Calculated properties

## Ba3Cu3SiGe2 (R32)
SevenNet-0 (machine-learned potential) results
elastic constant C44: 16.76 GPa
Poisson's ratio (Hill average): 0.323
longitudinal speed of sound in a polycrystal: 3.431 km/s
transverse speed of sound in a polycrystal: 1.754 km/s
elastic Debye temperature: 196.0 K

## GaAlAsSb (R3m)
PBE results
elastic constant C44: 29.55 GPa

## CdZn4O5 (R3m)
MACE-MPA-0 (machine-learned potential) results
elastic constant C44: 26.58 GPa
Poisson's ratio (Hill average): 0.367
longitudinal speed of sound in a polycrystal: 5.309 km/s
transverse speed of sound in a polycrystal: 2.433 km/s
elastic Debye temperature: 345.0 K

## TaAs (P-62m)
PET-MAD-S 1.6 (machine-learned potential) results
elastic constant C44: 75.82 GPa
Poisson's ratio (Hill average): 0.382
longitudinal speed of sound in a polycrystal: 3.973 km/s
transverse speed of sound in a polycrystal: 1.734 km/s
elastic Debye temperature: 214.6 K